DFT results

harmonic transition-state theory on RPBE//rev-vdW-DF2 gives the reaction Mo(C6H6)2* + O* → Mo(cyclo[CCHCHCHCHCH])(C6H6)* + OH* on Mo(110) precovered with 4.6 O per nm² (1.75 nm² cell) (remark: may be too fast, as any rise to the separated fragments isn't counted) a log10 of the forward reaction rate per site in s⁻¹ at unit coverages and 200 °C of -2.9, a log10 of the forward reaction rate per site in s⁻¹ at unit coverages and 300 °C of -0.2 and a log10 of the forward reaction rate per site in s⁻¹ at unit coverages and 400 °C of 1.8.
harmonic transition-state theory on RPBE//rev-vdW-DF2 gives the surface reaction CCHCHCHC(ads) + O(ads) → CCHCHCC(ads) + OH(ads) on Ru(10-15) a log10 of the forward reaction rate per site in s⁻¹ at unit coverages and 200 °C of -5.0, a log10 of the forward reaction rate per site in s⁻¹ at unit coverages and 300 °C of -1.8, a log10 of the forward reaction rate per site in s⁻¹ at unit coverages and 400 °C of 0.5 and a log10 of the reverse rate constant in s⁻¹ at 300 °C, per site at unit coverages of 2.2.
harmonic transition-state theory on r2SCAN+rVV10//rev-vdW-DF2 gives decomposition of adsorbed Si(CH3)3 to adsorbed Si(CH3)2 and adsorbed CH3 on the Ir(111) surface (remark: the same calculation in rev-vdW-DF2 missed its lab check on barriers) a base-10 logarithm of the forward reaction rate constant in s⁻¹ at 200 °C of 10.6, a base-10 logarithm of the forward reaction rate constant in s⁻¹ at 300 °C of 10.9, a base-10 logarithm of the forward reaction rate constant in s⁻¹ at 400 °C of 11.2 and a log10 of the reverse rate constant in s⁻¹ at 300 °C, per site at unit coverages of 4.9.
harmonic transition-state theory on rev-vdW-DF2 gives the surface reaction CCHCHCCHCHC(ads) + O(ads) → CCHCHCCHCC(ads) + OH(ads) on Rh(211) (remark: this method missed its lab check on barriers) a log10 of the forward reaction rate per site in s⁻¹ at unit coverages and 200 °C of -0.7, a log10 of the forward reaction rate per site in s⁻¹ at unit coverages and 300 °C of 1.8, a log10 of the forward reaction rate per site in s⁻¹ at unit coverages and 400 °C of 3.5 and a log10 of the reverse rate constant in s⁻¹ at 300 °C, per site at unit coverages of 5.6.